Simulation summary

| Formula | Space group | System | Theory | Remark | Result |
|---|---|---|---|---|---|
| magnesium telluride | No. 136 | (100) surface plane, 15.5-Å-thick slab | r2SCAN meta-GGA | - | surface energy 0.3 J/m2 |
| Zn7S4Se3 | No. 146 | - | HSE06 hybrid DFT | - | lattice constant a 10.37 Å; lattice constant c 9.600 Å |
| Zn12CuAg3 | No. 123 | - | r2SCAN meta-GGA | - | lattice constant a 3.871 Å; lattice constant c 15.35 Å |
| SnAu9 | No. 12 | - | HSE06 hybrid DFT | - | density of states within about 0.2 eV of the Fermi level 0.250 states/eV per atom |
| V3SrO8 | No. 12 | (100) surface plane, 4.3-Å-thick slab | GGA-PBEsol | - | net moment 0.1 μB/atom |
| NbOCl2Br | C2 | neutral O vacancy, 30-atom cell | rVV10 | - | net spin moment of the cell 2 μB; largest spin moment on one atom 0.432 μB |
| Ga4In3Sb7 | No. 1 | neutral antimony self-interstitial, 28-atom supercell | GGA-PBEsol | - | largest shift of a host atom 2.194 Å |
| Cs2Al2P2O9 | P-1 | neutral P vacancy, 45-atom cell, from the pure elements | MS0 | doubtful: it includes the strain energy of another functional's geometry | defect formation energy 12.0 eV |
| Ca2FeSbO6 | P21/c | neutral Fe-on-Ca antisite, 40-atom cell | DSH | not the ground state; doubtful | calculated widest gap near the Fermi level 3.734 eV |
| LiBrF4 | No. 82 | - | RS-DDH | - | calculated widest gap near the Fermi level 7.674 eV; calculated gap between filled and empty levels 7.674 eV |
| NiSrF6 | No. 166 | (11-20) surface plane, 7.1-Å-thick slab | HISS | doubtful: it includes the strain energy of another functional's geometry | surface energy 0.2 J/m2 |
| CuFrF3 | No. 140 | (100) surface plane, 13.3-Å-thick slab | vdW-DF2 | - | calculated band gap 0.0 eV |
| AlFe2Mn | No. 139 | substitutional chromium impurity at the iron site, substituted fraction x = 1/16 | GGA-PBEsol | - | lattice constant a 3.967 Å; lattice constant c 5.604 Å; mean distance from the doped site to its 8 nearest neighbours 2.443 Å; change in volume per atom 0.665 % |
| In2NiY | No. 63 | (001) surface plane, 10.9-Å-thick slab | GGA-PBEsol | - | work function 4.1 eV |
| RuNiCu4 | P4/mmm | - | HSE06 hybrid DFT | - | volume 12 Å³/atom |
| Ru2CoAl3 | P4/mmm | (101) surface, 5.6 Å film | mTASK | - | calculated band gap 0.0 eV |
| MoTi4N4 | No. 87 | (100) surface plane, 13.2-Å-thick slab | HSE06 hybrid DFT | doubtful: it includes the strain energy of another functional's geometry | surface energy 2.4 J/m2 |
| In4IrSr | No. 51 | substitutional zinc impurity at the indium site (next to 2 Ir), substituted fraction x = 1/16 | optB88-vdW | doubtful: it includes the strain energy of another functional's geometry | substitution energy -0.3 eV |
| Al2In3PSb4 | No. 8 | (010) surface plane, 6.6-Å-thick slab | DFT-LDA | doubtful: it includes the strain energy of another functional's geometry | surface energy 0.6 J/m2 |
| MgTiIrGa | F-43m | Nb substituting for Ti, 1 in 16 | HSE06 hybrid DFT | - | calculated widest gap near the Fermi level 1.590 eV; calculated gap between filled and empty levels 0.000 eV |
| Nb4Ti | No. 12 | (100) surface plane, 6.7-Å-thick slab | PET-MAD-S 1.6 (machine-learned potential) | - | surface energy 2.6 J/m2 |
| Ti2Mg2SrO7 | No. 44 | neutral magnesium-on-titanium antisite, 24-atom supercell | SOGGA | doubtful: the moment doesn't fit the electron count, so bands are partly filled on this k-mesh | net spin moment of the cell 1.873 μB; largest spin moment on one atom 0.468 μB |
| Fe2GdB2 | No. 139 | (101) surface plane, 13.4-Å-thick slab | HSEsol | - | net moment 2.2 μB/atom |
| SnPd2Y | - | (110)-cut slab, around 7 angstroms thick, outermost palladium swapped out for gold | HSE06 hybrid DFT | - | work function 3.9 eV |
| Sn2CdPbSe4 | No. 47 | - | r2SCAN meta-GGA | - | calculated band gap 0.0 eV |
| In5LiLa | No. 123 | - | PBEsol+U | - | density of states within about 0.4 eV of the Fermi level 0.437 states/eV per atom |
| CuAg5 | No. 164 | - | GGA-PBEsol | - | density of states within about 0.4 eV of the Fermi level 0.251 states/eV per atom |
| NiTi3S6 | No. 163 | substitutional cobalt impurity at the nickel site, substituted fraction x = 1/4 | r2SCAN meta-GGA | - | density of states within about 0.4 eV of the Fermi level 0.461 states/eV per atom |
| ZrNb2Co4Ge4 | Immm | - | HSE06 hybrid DFT | - | volume 14 Å³/atom |
| Hf3Si2 | No. 127 | substitutional lead impurity at the silicon site, substituted fraction x = 1/12 | r2SCAN meta-GGA | - | substitution energy 2.6 eV |
| L12 Rh3Ti | - | substitutional bismuth impurity at the titanium site, 25% Bi doping | DFT-LDA | - | density of states within about 0.4 eV of the Fermi level 0.787 states/eV per atom |
| RhCuTi3Zr3Hf4 | No. 160 | - | PET-OMAD-S (machine-learned potential) | - | energy of formation -0.1 eV/atom |